r2SCAN+D3(BJ)-ATM run on tetragonal Cu2HgSnTe4 (I-42m), ruthenium substitutional on copper (Ru_Cu), sublattice concentration 1/8 (remark: doubtful) finished: substitution energy = 1.70 eV
r2SCAN meta-GGA run on monoclinic CsLiCdO2 (C2/m), neutral cadmium monovacancy (V_Cd), cell size N_atoms = 30 finished: average outward displacement of the defect's nearest neighbors = 0.227 Å, maximum change in position of a host atom = 0.464 Å
HSE06+D3(BJ) run on orthorhombic TaSe2 (Cmce) (remark: doubtful: it includes the strain energy of another functional's geometry) finished: ΔE_f = -0.87 eV/atom
HSE06 hybrid DFT run on tetragonal Hf3ZrC4 (P4/mmm), (110) slab, film thickness 9.2 Å finished: theoretical bandgap energy = 0.00 eV
r2SCAN meta-GGA run on monoclinic VCu5 (P2/m) finished: electronic DOS in a window of about ±0.4 eV centered on the Fermi energy = 0.549 states/eV per atom, spin polarization near the Fermi level = 24.59 %, maximum atom-resolved spin moment = 2.088 μB
GFN1-xTB (tight binding) run on monoclinic GaAl3As2PBi (Cm) finished: speed of sound (shear waves, polycrystal) = 2.202 km s⁻¹, elastic Debye temperature θ_D = 249.8 K
DFT (PBEsol) run on tetragonal Sc4NbCo5 (P4/mmm), (101) slab, film thickness 12.1 Å finished: surface formation energy = 2.38 J m⁻²
r2SCAN meta-GGA run on Pd8AuSn2 (P-1), In substituting for Sn, 1 in 6 finished: substitution energy = -0.07 eV
HISS run on KCoCl3, slab cut parallel to the (10-10) plane, ~12 Å thick, indexed on the ordered crystal's axes, outermost K replaced by Na finished: net spin moment = 0.60 μ_B/atom
rVV10 run on trigonal AgSnSb (P3m1) finished: average volume per atom = 26.8 Å^3/atom
HSE06 hybrid DFT run on monoclinic Nb5V (C2/m), (010) slab, film thickness 20.4 Å finished: work function Φ = 4.68 eV
HSE06 hybrid DFT run on monoclinic Pt7Sn3 (C2/m) finished: electronic DOS in a window of about ±0.2 eV centered on the Fermi energy = 0.192 states/eV per atom
HSE06 hybrid DFT run on tetragonal Pb2SSe (I41/amd), (101) slab, film thickness 10.7 Å finished: surface formation energy = 0.20 J m⁻²
HSE06 hybrid DFT run on hexagonal Sc2SbBi (P63/mmc), yttrium substitutional on scandium (Y_Sc), sublattice concentration 1/16 (remark: doubtful: it includes the strain energy of another functional's geometry) finished: substitution energy = -0.34 eV
r2SCAN meta-GGA run on IrNiPd4 (Amm2) finished: electronic DOS in a window of about ±0.4 eV centered on the Fermi energy = 1.081 states/eV per atom, spin polarization near the Fermi level = -25.13 %, maximum atom-resolved spin moment = 1.205 μB, energy of mixing ΔE_mix (reference states: IrNi5 and IrPd5, both in space group Amm2) = -1.058 meV/atom
r2SCAN meta-GGA run on Ti4Cu5Ag (Cmmm) finished: ρ = 7.168 g/cc, average nearest-neighbor distance ⟨d_NN⟩ = 2.608 Å, lattice parameter a = 4.417 Å, lattice constant b = 14.66 Å, c-axis lattice parameter = 4.416 Å, average bond length from Cu to its 14 closest atoms = 2.798 Å
MS0 run on Rb2KTeH (P4/mmm) finished: theoretical largest eigenvalue gap in the neighborhood of the Fermi level = 3.019 eV, theoretical E_LUMO − E_HOMO = 3.019 eV
vdW-DF-cx run on tetragonal Ni5GaSe8 (I-4m2), neutral nickel monovacancy (V_Ni) (6-fold site), 28-atom cell, chemical potentials of the pure elements (remark: doubtful: it includes the strain energy of another functional's geometry) finished: formation energy = 1.43 eV
HSE06 hybrid DFT run on trigonal MgCdZn4S6 (P3m1), neutral sulfur monovacancy (V_S) (site 4 of 6), cell size N_atoms = 36 finished: theoretical largest eigenvalue gap in the neighborhood of the Fermi level = 2.343 eV, theoretical E_LUMO − E_HOMO = 2.343 eV
PBEsol+DMFT run on cubic RhCo3 (Pm-3m) finished: largest lasting magnetic moment of any d shell in the paramagnetic regime = 0.736 μB, highest instantaneous on-site magnetic moment of the d electrons = 1.639 μB, m*/m_band = 2.055
rev-vdW-DF2 run on hexagonal Mn2ZnC (P63/mmc) finished: electronic DOS in a window of about ±0.4 eV centered on the Fermi energy = 0.641 states/eV per atom, spin polarization near the Fermi level = -7.96 %, maximum atom-resolved spin moment = 2.148 μB
MACE-MPA-0 (machine-learned potential) run on TiVCrMn (F-43m), (110) surface, 8.2 Å film finished: surface formation energy = 2.32 J m⁻²
DFT (PBEsol) run on tetragonal Ca3Pd2Au (P4/mmm) finished: K_0 = 61 GPa
HSE03 run on NiF3, slab cut parallel to the (11-20) plane, thickness ≈ 10 Å, Cl substituted for the outermost F finished: theoretical bandgap energy = 0.92 eV